Computed values

BeMgSe2 (space group I-42d) by r²SCAN => electron effective mass m* 0.38 mₑ
CsYS2 (space group R3m) by DD-RSH-CAM => computed lowest direct bandgap 4.376 eV